Simulation summary

uncovered (111) face of palladium, Hf atom (bonded to 4 N, and to 2 Pd of the surface) of intact adsorbed Hf(NMe2)4, coverage 0.95 per nm² | r2SCAN+rVV10 | smallest bonded Hf–N distance 2.04 Å | distance from Hf to its farthest bonded N neighbor 2.32 Å | distance from Hf to the nearest surface Pd atom 2.74 Å | maximum bond length r$_{max}$(Hf–Pd_surf) 2.75 Å | height above the topmost non-hydrogen atom of the adsorbate-free surface 2.4 Å
amorphous InGaZnO4 with 6.9 OH per nm², Hf atom (in C12H33HfN4; bonded to 4 N, and to 2 O of the surface) of reacted Hf(NEtMe)4 (turned into C12H33HfN4 (with H from the slab, on Ga and O)), coverage 0.43 per nm² | r2SCAN+rVV10 (remark: one small patch, and a learned potential made the glass; the surface is metastable, as it has a lower form; other products may be lower) | smallest bonded Hf–N distance 2.07 Å | distance from Hf to its farthest bonded N neighbor 2.42 Å | distance from Hf to the nearest surface O atom 2.09 Å | maximum bond length r$_{max}$(Hf–O_surf) 2.11 Å | height above the topmost non-hydrogen atom of the adsorbate-free surface 1.2 Å